First-principles data

At the LDA level, Se (Pbam) (remark: doubtful) shows a mean magnitude of the group velocity on the Fermi surface of 12.04 10⁵ m/s. According to PBE, InAlNSb (R3m, #160) (on the lattice of InGaNSb) (remark: doubtful) has a mean magnitude of the group velocity on the Fermi surface of 4.448 10⁵ m/s, an orientationally averaged unscreened plasma frequency of 2.941 eV, a free-carrier plasma energy in the ab plane of 3.293 eV and a bulk resistivity × MFP, c direction of 63.32 10⁻¹⁶ Ω m².